Computed values

Task: estimate the mBEEF result for barium-site lanthanum (LaBa) in Ba3Mg4Zn4 (I-42m) (1 of 9 replaced).
Answer: density of electronic states g(E) within roughly 0.4 eV on either side of the Fermi level 0.789 states/eV per atom

Task: estimate the r²SCAN+SOC result for MoAl5 (R-3c).
Answer: density of electronic states g(E) within roughly 0.4 eV on either side of the Fermi level 0.258 states/eV per atom

Q: What does rev-vdW-DF2 give for platinum-site tin (SnPt) in tetragonal Pt2Si (1 of 16 replaced)?
A: The density of electronic states g(E) within roughly 0.4 eV on either side of the Fermi level is 0.382 states/eV per atom.

Task: estimate the hybrid DFT (HSE06) result for a neutral vacant yttrium site (VY) (site 1 of 3) in Y5HfN6 (C2/m) (supercell of 36 atoms).
Answer: density of electronic states g(E) within roughly 0.4 eV on either side of the Fermi level 0.001 states/eV per atom

Q: What does DFT (r2SCAN) give for TiRh2Pd (P4/mmm)?
A: The density of electronic states g(E) within roughly 0.4 eV on either side of the Fermi level is 0.791 states/eV per atom.

Q: What does DFT (LDA) give for Mg4IrPtAl2 (P-6m2)?
A: The density of electronic states g(E) within roughly 0.4 eV on either side of the Fermi level is 0.439 states/eV per atom.

Q: What does DFT (PBEsol) give for YbRu2P2 (I4/mmm) (remark: doubtful: the average over energy may be far from the value at the Fermi level itself, and can even change the other way)?
A: The density of electronic states g(E) within roughly 0.4 eV on either side of the Fermi level is 1.969 states/eV per atom.

Task: estimate the mBEEF result for a neutral vacant indium site (VIn) in Sc2InS4 (I41/amd) (supercell of 28 atoms).
Answer: density of electronic states g(E) within roughly 0.4 eV on either side of the Fermi level 0.173 states/eV per atom

Q: What does DFT (LDA) give for L10 VRh?
A: The density of electronic states g(E) within roughly 0.4 eV on either side of the Fermi level is 1.117 states/eV per atom.

Task: estimate the hybrid DFT (HSE06) result for ordered Hf0.25Zr0.125Ti0.625N (R3m).
Answer: density of electronic states g(E) within roughly 0.4 eV on either side of the Fermi level 0.313 states/eV per atom

Q: What does DFT (r2SCAN) give for Y2TaPt9 (P4/mmm)?
A: The density of electronic states g(E) within roughly 0.4 eV on either side of the Fermi level is 0.357 states/eV per atom.

Q: What does HISS give for Si substituting for Ga in MnGa2SbO8 (Cmmm) (1 in 4)?
A: The density of electronic states g(E) within roughly 0.4 eV on either side of the Fermi level is 0.047 states/eV per atom, the spin polarisation in the vicinity of the Fermi level is 99.96 %, the cell spin magnetic moment is 5 μ_B and the maximum local spin moment is 2.748 μ_B.

Task: estimate the rMS-RPBEl result for N substituting for C (site 1 of 4) in Ta5Nb3C8 (R-3m) (4.17% N).
Answer: density of electronic states g(E) within roughly 0.4 eV on either side of the Fermi level 0.326 states/eV per atom

Q: What does r²SCAN+SOC give for SrAg6Zn6 (C2/m)?
A: The density of electronic states g(E) within roughly 0.4 eV on either side of the Fermi level is 0.310 states/eV per atom.

Q: What does r²SCAN+D3(BJ) give for silver-site copper (CuAg) (5-fold site) in BaAg3Sn (I4mm) (1 of 15 replaced)?
A: The density of electronic states g(E) within roughly 0.4 eV on either side of the Fermi level is 0.405 states/eV per atom.

Q: What does DFT (r2SCAN) give for V4SbSe8 (F-43m)?
A: The density of electronic states g(E) within roughly 0.4 eV on either side of the Fermi level is 0.460 states/eV per atom, the spin polarisation in the vicinity of the Fermi level is 76.66 % and the maximum local spin moment is 1.950 μ_B.

Q: What does hybrid DFT (HSE06) give for platinum-site hafnium (HfPt) in Pt2B (P63/mmc) (1 of 16 replaced)?
A: The density of electronic states g(E) within roughly 0.4 eV on either side of the Fermi level is 0.285 states/eV per atom.

Task: estimate the DFT (r2SCAN) result for a neutral P vacancy in In2GaP2As (P-3m1) (24-atom cell).
Answer: density of electronic states g(E) within roughly 0.4 eV on either side of the Fermi level 0.329 states/eV per atom

Q: What does DFT (r2SCAN) give for Sr6PdZn (P-31c)?
A: The density of electronic states g(E) within roughly 0.4 eV on either side of the Fermi level is 0.883 states/eV per atom.

Task: estimate the DFT (LDA) result for VW3B8 (P6/mmm).
Answer: density of electronic states g(E) within roughly 0.4 eV on either side of the Fermi level 0.488 states/eV per atom

Task: estimate the r²SCAN+rVV10 result for Co2Pd (P-62m).
Answer: density of electronic states g(E) within roughly 0.4 eV on either side of the Fermi level 0.777 states/eV per atom, spin polarisation in the vicinity of the Fermi level -66.14 % and maximum local spin moment 2.022 μ_B

Task: estimate the AM05 result for silver-site nickel (NiAg) in B11 TiAg (25% Ni substitution).
Answer: density of electronic states g(E) within roughly 0.4 eV on either side of the Fermi level 0.641 states/eV per atom

Task: estimate the DFT (LDA) result for Pb substituting for Al in InAlTe3 (R3m) (1 in 7) (remark: doubtful: the result may have an error that comes from the set-up or the analysis).
Answer: density of electronic states g(E) within roughly 0.4 eV on either side of the Fermi level 0.349 states/eV per atom

Task: estimate the r²SCAN+D3(BJ) result for ordered Zr0.2Ti0.8Se2 (P-3m1).
Answer: density of electronic states g(E) within roughly 0.4 eV on either side of the Fermi level 0.290 states/eV per atom